crystal  space group  system  theory  remark  formation energy per atom [eV atom⁻¹]
Ta2MoO8  Cmmm  -  DFT-PBEsol  -  -2.56
Na3LiB4C4  P-6m2  -  PET-OMAD-S (machine-learned potential)  -  -0.09
Cs2AgIrCl6 (cesium silver iridium chloride)  Fm-3m  -  SevenNet-l3i5 (machine-learned potential)  -  -1.12
C9H8BrNO  P-1  -  DFT (LDA)  doubtful: it includes the strain energy of another functional's geometry  -0.13
LiCdInTe2Se  P1  P1 order with 56% unlike pairs  vdW-DF-cx  doubtful: it includes the strain energy of another functional's geometry  -0.58
Sn3GeO4  P2/c  -  DFT-PBEsol  -  -1.13
Co2Ag2Ni intermetallic  I4mm  -  DFT-r2SCAN  doubtful: it relaxed to a cell whose proportions differ from the given one's by over 8%  0.16
TiPt2Se3Te3  P31m  -  HSE06+D3(BJ)  doubtful: it includes the strain energy of another functional's geometry  -0.56
GeSb4STe6  P-3m1  -  optB88-vdW  doubtful: it includes the strain energy of another functional's geometry  -0.16
TiMo3 intermetallic  Immm  -  r2SCAN+SOC  doubtful: it includes the strain energy of another functional's geometry  -0.12
Cs2CdTiO4 (cesium cadmium titanium oxide)  I-4  -  DFT-PBEsol  -  -2.09
TiGeO4  I-4m2  -  DFT-HSE06  -  -2.41